crystal	space group	method	result
monoclinic Ca₅Ge₅Si₂	C2/m, #12	r2SCAN	absorption of a small sphere in water (400 to 700 nm) 15 μm²/μm³; absorption of a small sphere in water (700 to 1350 nm) 6.9 μm²/μm³
triclinic C₇H₇NO₃	P1̄, #2	r²SCAN+rVV10 shifted to the HSE06 gap	onset of direct absorption at 1 per μm 3.46 eV; computed onset above band gap 0.04 eV; onset of direct absorption at 10 per μm 3.57 eV; direct absorption at 589 nm 0.00 per μm; efficiency of an ideal solar cell 0.5 μm thick by direct absorption 1.4 %
orthorhombic NbNiSi	Pnma, #62	r2SCAN	plasma frequency 2.60 eV; rms Fermi velocity 2.34 ×10⁵ m/s; resistivity times mean free path 18.3 ×10⁻¹⁶ Ω m²; lowest plasma frequency 2.18 eV; highest plasma frequency 2.93 eV; resistivity times mean free path along best axis 13.9 ×10⁻¹⁶ Ω m²
monoclinic C₁₀H₁₀N₈O₆S	C2/c, #15	r²SCAN+rVV10 shifted to the HSE06 gap	refractive index at long wavelengths 1.80; electronic permittivity 3.23; refractive index at 589 nm 1.84; birefringence at long wavelengths 0.461; birefringence at 589 nm 0.522; Abbe number 23
Y5Mg2Ni2	Cmce	r2SCAN	states at the Fermi level 0.78 per eV per atom
monoclinic YAu₆In₂	C2/m, #12	r2SCAN	volume 19.6 Å³ per atom
monoclinic Li₃Ca₂PaSe₆	C2/m, #12	r2SCAN	electrons per atom (filled shells, Pa 6d) 2.8; electrons per atom (filled shells, Pa 5f) 1.7; band centre from the valence band top (filled shells, Pa 5f) -0.74 eV; electrons per atom (filled shells, Se 4p) 4.9; band centre from the valence band top (filled shells, Se 4p) -1.34 eV
tetragonal ScZr₄Zn	P4/mmm, #123	r2SCAN	volume 22.1 Å³ per atom